With r²SCAN+rVV10, we obtain for BiGa [P2₁/m] a Fermi-level density of states of 0.42 per eV per atom. With DFT-r2SCAN, we obtain for CoFeTi₂ [P4/mmm] a Fermi-level density of states of 0.44 per eV per atom. With DFT-r2SCAN, we obtain for CuGe₃Y₂ [Fmmm] a Fermi-level density of states of 0.26 per eV per atom. Calculations on PdRh₅Zn₆ [Cmmm] with DFT-r2SCAN yield a Fermi-level density of states of 0.43 per eV per atom. Calculations on In₆SnSr [Cmmm] with DFT-r2SCAN yield a Fermi-level density of states of 0.48 per eV per atom. With DFT-r2SCAN, we obtain for CuF₂La₂N₂ [I4/mmm] a Fermi-level density of states of 0.11 per eV per atom. Calculations on In₃IrSr₂ [P6₃/mmc] with DFT-r2SCAN yield a Fermi-level density of states of 0.45 per eV per atom. Calculations on HfRhPtCu [Pmmm] with DFT-r2SCAN yield a Fermi-level density of states of 0.15 per eV per atom. With DFT-r2SCAN, we obtain for AlHf₄Zn₃ [Pmm2] a Fermi-level density of states of 0.65 per eV per atom. With DFT-r2SCAN, we obtain for Y4As3S [I4/mmm] a Fermi-level density of states of 0.21 per eV per atom. Calculations on La2MgGa [P4/mmm] with DFT-r2SCAN yield a Fermi-level density of states of 1.11 per eV per atom. With DFT-r2SCAN, we obtain for Ni₂Si₄Y₃ [C2/m] a Fermi-level density of states of 0.43 per eV per atom. With DFT-r2SCAN, we obtain for Zr2Mo3Co [P63/mmc] a Fermi-level density of states of 0.81 per eV per atom. With DFT-r2SCAN, we obtain for Hf₄Ir₃Pd [Pm] a Fermi-level density of states of 0.73 per eV per atom. Calculations on Bi₂TiY₆ [P-62m] with r²SCAN+rVV10 yield a Fermi-level density of states of 0.72 per eV per atom. Calculations on ordered W₀.₅Mo₀.₅Te₀.₅Se₀.₅S [P3m1] with r²SCAN+rVV10 yield a Fermi-level density of states of 0.052 per eV per atom. Calculations on Ba2Zn2Ga [C2/m] with DFT-r2SCAN yield a Fermi-level density of states of 0.76 per eV per atom. With DFT-r2SCAN, we obtain for Pd₂Sc₅ [Ibam] a Fermi-level density of states of 0.97 per eV per atom. Calculations on Ga₁₂Nd₂Ni [P4/nbm] with DFT-r2SCAN yield a Fermi-level density of states of 0.23 per eV per atom. Calculations on ordered Rb₀.₅K₀.₅InPb [P4mm] with DFT-r2SCAN yield a Fermi-level density of states of 0.21 per eV per atom. With DFT-r2SCAN, we obtain for RhSZr₃ [Cmcm] a Fermi-level density of states of 0.38 per eV per atom. With DFT-r2SCAN, we obtain for AuCa₂In₈ [P4/mmm] a Fermi-level density of states of 0.41 per eV per atom. Calculations on InSr₁₂Zn₅ [Immm] with DFT-r2SCAN yield a Fermi-level density of states of 0.69 per eV per atom. Calculations on Ba2Zn2Si3 [Cmcm] with DFT-r2SCAN yield a Fermi-level density of states of 0.40 per eV per atom.